{"formula": "TaNbO4", "sg": "P21/c", "xc": "r2SCAN meta-GGA", "energy of formation [eV per atom]": -2.83}
{"formula": "hexagonal PbSi", "sg": "P63mc", "xc": "PET-OMAD-S (machine-learned potential)", "energy of formation [eV per atom]": 0.46}
{"formula": "cubic AsGa4P3", "sg": "P-43m", "case": "+2.4% [110] uniaxial strain", "xc": "PET-MAD-S 1.6 (machine-learned potential)", "energy relative to the unstrained cell [meV/atom]": 4.343, "uniaxial stress, positive in tension [GPa]": 2.771}
{"formula": "rhombohedral AlInPSb", "sg": "R3m", "case": "+3% equibiaxial strain in (0001)", "xc": "DFT-LDA", "density of states within about 0.2 eV of the Fermi level [states/eV per atom]": 0.050, "energy relative to the unstrained cell [meV/atom]": 16.30, "mean in-plane stress, positive in tension [GPa]": 3.199}
{"formula": "Ni2In-type GeMnNi", "case": "+3% [1-100] uniaxial strain", "xc": "DFT (PBEsol)", "density of states within about 0.2 eV of the Fermi level [states/eV per atom]": 0.731, "spin polarisation near the Fermi level [%]": -20.55, "largest spin moment on one atom [μB]": 2.902}
{"formula": "trigonal Mo2NiO8Rb", "sg": "P-3m1", "xc": "PBE+U", "lattice constant a [Å]": 5.790, "lattice constant c [Å]": 7.649}
{"formula": "hexagonal BCZn", "sg": "P-6m2", "xc": "DFT (PBEsol)", "density of states within about 0.2 eV of the Fermi level [states/eV per atom]": 0.274}
{"formula": "orthorhombic Co2Fe3Ni7", "sg": "Amm2", "case": "+2% [001] uniaxial strain", "xc": "DFT (PBEsol)", "lattice constant a [Å]": 3.417, "lattice constant b [Å]": 14.84, "lattice constant c [Å]": 5.046, "density [g/cm³]": 9.038, "mean distance to the nearest neighbour [Å]": 2.444, "shortest distance from Fe to its first shell of neighbours [Å]": 2.436}
{"formula": "SnSiO4", "sg": "P2", "xc": "DFT (PBEsol)", "shortest distance from O to its first shell of neighbours [Å]": 1.611, "longest distance from O to its first shell of neighbours [Å]": 1.940}
{"formula": "Cu2PF", "sg": "R-3m", "case": "at 4 GPa", "xc": "DFT-LDA", "density of states within about 0.2 eV of the Fermi level [states/eV per atom]": 0.304, "mean Fermi velocity [10⁵ m/s]": 6.290}
{"formula": "PbS2O5", "sg": "P21/c", "case": "+3% biaxial strain in the (001) plane", "xc": "DFT (PBEsol)", "longest distance from Pb to its first shell of neighbours [Å]": 3.309, "strain normal to the (001) plane [%]": 0.223}
{"formula": "Cr3PO7", "sg": "R3m", "xc": "PET-OMat-S (machine-learned potential)", "lowest optical phonon at the zone centre (negative if imaginary) [cm⁻¹]": -191.9}